[r²SCAN] F6Na2Y (space group No. 189): 400–700 nm absorption cross section per volume of a sphere in water in the small-particle limit = 1.3 μm²/μm³, 700–1350 nm absorption cross section per volume of a sphere in water in the small-particle limit = 17 μm²/μm³
[r²SCAN+rVV10] La7C2Bi3 (space group Cmmm): 400–700 nm absorption cross section per volume of a sphere in water in the small-particle limit = 12 μm²/μm³, 700–1350 nm absorption cross section per volume of a sphere in water in the small-particle limit = 8.9 μm²/μm³
[r²SCAN] Ag5Ca2Mg (space group No. 139): 400–700 nm absorption cross section per volume of a sphere in water in the small-particle limit = 26 μm²/μm³, 700–1350 nm absorption cross section per volume of a sphere in water in the small-particle limit = 4.0 μm²/μm³
[r²SCAN] Al4AuZn (space group No. 123): 400–700 nm absorption cross section per volume of a sphere in water in the small-particle limit = 7.1 μm²/μm³, 700–1350 nm absorption cross section per volume of a sphere in water in the small-particle limit = 8.9 μm²/μm³
[r²SCAN] Au2PtSc (space group No. 139): 400–700 nm absorption cross section per volume of a sphere in water in the small-particle limit = 9.5 μm²/μm³, 700–1350 nm absorption cross section per volume of a sphere in water in the small-particle limit = 5.7 μm²/μm³
[r²SCAN] C4Ta2Ti3 (space group No. 12): 400–700 nm absorption cross section per volume of a sphere in water in the small-particle limit = 13 μm²/μm³, 700–1350 nm absorption cross section per volume of a sphere in water in the small-particle limit = 5.2 μm²/μm³
[r²SCAN] CrRh5Ti6 (space group No. 65): 400–700 nm absorption cross section per volume of a sphere in water in the small-particle limit = 12 μm²/μm³, 700–1350 nm absorption cross section per volume of a sphere in water in the small-particle limit = 4.3 μm²/μm³
[r²SCAN] SSe2Ta2 (space group No. 11): 400–700 nm absorption cross section per volume of a sphere in water in the small-particle limit = 11 μm²/μm³, 700–1350 nm absorption cross section per volume of a sphere in water in the small-particle limit = 7.3 μm²/μm³
[r²SCAN] GaInNb6 (space group No. 148): 400–700 nm absorption cross section per volume of a sphere in water in the small-particle limit = 11 μm²/μm³, 700–1350 nm absorption cross section per volume of a sphere in water in the small-particle limit = 4.5 μm²/μm³
[r²SCAN] Y2PdGe3 (space group Fmmm): 400–700 nm absorption cross section per volume of a sphere in water in the small-particle limit = 13 μm²/μm³, 700–1350 nm absorption cross section per volume of a sphere in water in the small-particle limit = 4.9 μm²/μm³
[r²SCAN] Au8Cu2Zn (space group No. 12): 400–700 nm absorption cross section per volume of a sphere in water in the small-particle limit = 31 μm²/μm³, 700–1350 nm absorption cross section per volume of a sphere in water in the small-particle limit = 1.3 μm²/μm³
[r²SCAN] AlCuSc (space group No. 74): 400–700 nm absorption cross section per volume of a sphere in water in the small-particle limit = 24 μm²/μm³, 700–1350 nm absorption cross section per volume of a sphere in water in the small-particle limit = 5.4 μm²/μm³
[r²SCAN] Ag5AlZn4 (space group No. 123): 400–700 nm absorption cross section per volume of a sphere in water in the small-particle limit = 16 μm²/μm³, 700–1350 nm absorption cross section per volume of a sphere in water in the small-particle limit = 2.4 μm²/μm³
[r²SCAN+U] CoHfO6Sr2 (space group No. 123): 400–700 nm absorption cross section per volume of a sphere in water in the small-particle limit = 19 μm²/μm³, 700–1350 nm absorption cross section per volume of a sphere in water in the small-particle limit = 7.0 μm²/μm³
[r²SCAN] BCu2Rh4Y2 (space group No. 139): 400–700 nm absorption cross section per volume of a sphere in water in the small-particle limit = 12 μm²/μm³, 700–1350 nm absorption cross section per volume of a sphere in water in the small-particle limit = 3.6 μm²/μm³
[r²SCAN] IrO3Sr (space group No. 167): 400–700 nm absorption cross section per volume of a sphere in water in the small-particle limit = 20 μm²/μm³, 700–1350 nm absorption cross section per volume of a sphere in water in the small-particle limit = 10 μm²/μm³
[r²SCAN] Ca2Ni4ZnAs3 (space group P-4m2): 400–700 nm absorption cross section per volume of a sphere in water in the small-particle limit = 29 μm²/μm³, 700–1350 nm absorption cross section per volume of a sphere in water in the small-particle limit = 7.0 μm²/μm³
[r²SCAN] Y4NiSn8 (space group Pmm2): 400–700 nm absorption cross section per volume of a sphere in water in the small-particle limit = 15 μm²/μm³, 700–1350 nm absorption cross section per volume of a sphere in water in the small-particle limit = 5.6 μm²/μm³
[r²SCAN] N2PU2 (space group No. 164): 400–700 nm absorption cross section per volume of a sphere in water in the small-particle limit = 9.8 μm²/μm³, 700–1350 nm absorption cross section per volume of a sphere in water in the small-particle limit = 5.6 μm²/μm³
[r²SCAN] HfZn4Zr5 (space group No. 123): 400–700 nm absorption cross section per volume of a sphere in water in the small-particle limit = 13 μm²/μm³, 700–1350 nm absorption cross section per volume of a sphere in water in the small-particle limit = 5.3 μm²/μm³
[r²SCAN] Ga12SnY4 (space group No. 229): 400–700 nm absorption cross section per volume of a sphere in water in the small-particle limit = 10 μm²/μm³, 700–1350 nm absorption cross section per volume of a sphere in water in the small-particle limit = 2.7 μm²/μm³
[r²SCAN] AgCaSi (space group No. 187): 400–700 nm absorption cross section per volume of a sphere in water in the small-particle limit = 15 μm²/μm³, 700–1350 nm absorption cross section per volume of a sphere in water in the small-particle limit = 7.4 μm²/μm³
[r²SCAN] La2Mg6Ge3 (space group P-62m): 400–700 nm absorption cross section per volume of a sphere in water in the small-particle limit = 12 μm²/μm³, 700–1350 nm absorption cross section per volume of a sphere in water in the small-particle limit = 2.9 μm²/μm³
[r²SCAN] AlMo4Ti (space group No. 12): 400–700 nm absorption cross section per volume of a sphere in water in the small-particle limit = 8.7 μm²/μm³, 700–1350 nm absorption cross section per volume of a sphere in water in the small-particle limit = 4.1 μm²/μm³